Calculated properties

Task: estimate the DFT-HSE06 result for Cd substituting for Pd in SrMgPdGe2 (I-4m2) (1 in 5).
Answer: average DOS within approximately ±0.4 eV of the Fermi level 0.225 states/eV per atom

Task: estimate the DFT-HSE06 result for a neutral Pd antisite on the Si site (Pd$_\text{Si}$) in TiPd$_5$Si (P4/mmm, tetragonal) (cell size N$_{atoms}$ = 28).
Answer: average DOS within approximately ±0.4 eV of the Fermi level 0.218 states/eV per atom

Q: What does HSE03 give for neutral N in an interstitial position (N$_\text{i}$) in TiIr$_2$In (P4/mmm, tetragonal) (cell size N$_{atoms}$ = 32)?
A: The average DOS within approximately ±0.4 eV of the Fermi level is 0.325 states/eV per atom.

Q: What does DFT (LDA) give for a Si atom occupying an Al lattice site (Si$_\text{Al}$) (site 3 of 3) in Sc$_6$InAl$_5$ (C2/m, monoclinic) (site fraction 1/10)?
A: The average DOS within approximately ±0.4 eV of the Fermi level is 0.668 states/eV per atom.

Q: What does TM give for a vanadium atom occupying a Ta lattice site (12-fold site) in Ta$_3$B$_4$ (Immm, orthorhombic) (site fraction 1/15)?
A: The average DOS within approximately ±0.4 eV of the Fermi level is 0.292 states/eV per atom.

Task: estimate the TM result for Sn$_2$SiGe$_3$ (Pmm2, orthorhombic).
Answer: average DOS within approximately ±0.4 eV of the Fermi level 0.096 states/eV per atom

Q: What does optB88-vdW give for Y$_2$MnGa$_3$ (P6$_3$/mmc, hexagonal)?
A: The average DOS within approximately ±0.4 eV of the Fermi level is 0.752 states/eV per atom, the spin polarization near the Fermi level is -13.02 % and the maximum site-projected spin moment is 3.213 μB.

Task: estimate the DFT-r2SCAN result for a neutral Zr-site vacancy (V$_\text{Zr}$) (8-fold site) in Zr$_5$Sn$_3$C (P6$_3$/mcm, hexagonal) (cell size N$_{atoms}$ = 36) (remark: doubtful: the average over energy may be far from the value at the Fermi level itself, and can even change the other way).
Answer: average DOS within approximately ±0.4 eV of the Fermi level 0.521 states/eV per atom

Task: estimate the DFT-r2SCAN result for a neutral Zr-site vacancy (V$_\text{Zr}$) in ScZr$_2$Zn$_3$ (P4/mmm, tetragonal) (cell size N$_{atoms}$ = 24).
Answer: average DOS within approximately ±0.4 eV of the Fermi level 0.759 states/eV per atom

Task: estimate the DFT-r2SCAN result for a neutral Sn-site vacancy (V$_\text{Sn}$) (5-fold site) in La$_2$Rh$_4$GaSn$_3$ (P$\bar{4}$m2, tetragonal) (cell size N$_{atoms}$ = 30).
Answer: average DOS within approximately ±0.4 eV of the Fermi level 0.633 states/eV per atom

Q: What does DFT-r2SCAN give for neutral interstitial P (P$_\text{i}$) in Y$_8$ZnP$_3$Te$_4$ (R$\bar{3}$m, rhombohedral) (cell size N$_{atoms}$ = 32)?
A: The average DOS within approximately ±0.4 eV of the Fermi level is 0.395 states/eV per atom.

Task: estimate the AM05 result for PdNi4AlP (P4/mmm).
Answer: average DOS within approximately ±0.4 eV of the Fermi level 0.306 states/eV per atom

Q: What does DFT-HSE06 give for a neutral Si vacancy (4-fold site) in Zr3Ni2Si4 (C2/m) (27-atom cell)?
A: The average DOS within approximately ±0.4 eV of the Fermi level is 0.337 states/eV per atom.

Task: estimate the DFT-PBEsol result for a neutral K-site vacancy (V$_\text{K}$) in K$_2$HfTaO$_6$ (Fm$\bar{3}$m, cubic) (cell size N$_{atoms}$ = 40).
Answer: average DOS within approximately ±0.4 eV of the Fermi level 0.576 states/eV per atom

Q: What does DFT-r2SCAN give for a neutral Ti antisite on the In site (Ti$_\text{In}$) in Ti$_6$InBi (Amm2, orthorhombic) (cell size N$_{atoms}$ = 32)?
A: The average DOS within approximately ±0.4 eV of the Fermi level is 1.168 states/eV per atom.

Task: estimate the DFT (LDA) result for VMo$_4$Si$_3$ (I4/mcm, tetragonal).
Answer: average DOS within approximately ±0.4 eV of the Fermi level 0.638 states/eV per atom

Q: What does rev-vdW-DF2 give for Ca$_2$NiAgC (P4/mmm, tetragonal)?
A: The average DOS within approximately ±0.4 eV of the Fermi level is 0.398 states/eV per atom.

Q: What does DFT-PBEsol give for Ag substituting for Cu in Cu2MnGeSe4 (I-42m) (1 in 8)?
A: The average DOS within approximately ±0.4 eV of the Fermi level is 0.227 states/eV per atom, the spin polarization near the Fermi level is 13.13 %, the total spin moment m$_s$ of the cell is 19.01 μB and the maximum site-projected spin moment is 4.038 μB.

Task: estimate the DFT-PBEsol result for V2W3C2N3 (P3m1).
Answer: average DOS within approximately ±0.4 eV of the Fermi level 0.257 states/eV per atom

Task: estimate the DFT (LDA) result for a Te atom occupying a Se lattice site (Te$_\text{Se}$) (site 2 of 5) in Ti$_2$Sn$_3$Se$_{10}$ (P$\bar{1}$, triclinic) (site fraction 1/20).
Answer: average DOS within approximately ±0.4 eV of the Fermi level 0.402 states/eV per atom

Task: estimate the DFT-PBEsol result for CoPtNi$_2$Al$_2$ (P4mm, tetragonal).
Answer: average DOS within approximately ±0.4 eV of the Fermi level 0.810 states/eV per atom, spin polarization near the Fermi level -29.85 % and maximum site-projected spin moment 1.193 μB

Task: estimate the SCAN+rVV10 result for Ti$_3$Rh$_3$Pt$_3$CuPd$_2$ (P$\bar{1}$, triclinic).
Answer: average DOS within approximately ±0.4 eV of the Fermi level 0.501 states/eV per atom

Q: What does DFT-r2SCAN give for a Sc atom occupying a Zr lattice site (Sc$_\text{Zr}$) (11-fold site) in Zr$_6$AuBi$_2$ (P31m, trigonal) (site fraction 1/18)?
A: The average DOS within approximately ±0.4 eV of the Fermi level is 0.681 states/eV per atom.

Task: estimate the AM05 result for Ni substituting for Ru in RuCoCuAl (F-43m) (1 in 8).
Answer: average DOS within approximately ±0.4 eV of the Fermi level 1.102 states/eV per atom, spin polarization near the Fermi level -35.92 %, total spin moment m$_s$ of the cell 11.01 μB and maximum site-projected spin moment 1.134 μB

Q: What does DFT-PBEsol give for ordered Ta$_{0.25}$Nb$_{0.75}$Mo (P2/m, monoclinic)?
A: The average DOS within approximately ±0.4 eV of the Fermi level is 0.717 states/eV per atom, the isotropic shear modulus μ (Hill approximation) is 83.61 GPa, the Young's modulus E in the Hill approximation is 224.2 GPa, the ν$_{VRH}$ is 0.341, the isotropic aggregate V$_P$ is 5.678 km/s and the speed of sound (shear waves, polycrystal) is 2.789 km/s.

Q: What does DFT-HSE06 give for an In atom occupying a Zn lattice site (In$_\text{Zn}$) (next to 6 Pd and 8 Zn) in Pd$_2$Zn$_3$ (R$\bar{3}$m, rhombohedral) (site fraction 1/21)?
A: The average DOS within approximately ±0.4 eV of the Fermi level is 0.188 states/eV per atom.

Task: estimate the HSE03 result for a neutral Pb-site vacancy (V$_\text{Pb}$) in Zr$_5$Pb$_3$Te (P6$_3$/mcm, hexagonal) (cell size N$_{atoms}$ = 36).
Answer: average DOS within approximately ±0.4 eV of the Fermi level 0.516 states/eV per atom

Q: What does rev-vdW-DF2 give for a neutral S-site vacancy (V$_\text{S}$) (site 5 of 5) in Pt$_5$S$_5$Se$_4$Te (P3m1, trigonal) (cell size N$_{atoms}$ = 45)?
A: The average DOS within approximately ±0.4 eV of the Fermi level is 0.276 states/eV per atom.

Q: What does N12 give for TiZrCoSi2 (F222)?
A: The average DOS within approximately ±0.4 eV of the Fermi level is 0.921 states/eV per atom, the spin polarization near the Fermi level is 12.98 % and the maximum site-projected spin moment is 0.537 μB.

Task: estimate the DFT-HSE06 result for a Pd atom occupying a Cu lattice site (Pd$_\text{Cu}$) in IrRhCuSi (F$\bar{4}$3m, cubic) (site fraction 1/8).
Answer: average DOS within approximately ±0.4 eV of the Fermi level 0.290 states/eV per atom

Task: estimate the DFT-HSE06 result for CaPt$_2$GaSi (Cmme, orthorhombic).
Answer: average DOS within approximately ±0.4 eV of the Fermi level 0.443 states/eV per atom

Q: What does N12 give for a Ga atom occupying an In lattice site (Ga$_\text{In}$) (site 1 of 2) in Pd$_{12}$In$_3$Sn (P4/mmm, tetragonal) (site fraction 1/6)?
A: The average DOS within approximately ±0.4 eV of the Fermi level is 0.713 states/eV per atom.